Calculated properties

Calculations on In₅P₂AsSb₂ (Cm, monoclinic) with HSE06 hybrid DFT yield a calculated largest gap near EF of 0.236 eV and a calculated E_LUMO − E_HOMO of 0.236 eV.
With TM, we obtain for the manganese tungsten iron boride MnWFeB₂ (Cmmm, orthorhombic) (remark: doubtful: it includes the strain energy of another functional's geometry) a formation energy per atom of -0.4 eV atom⁻¹.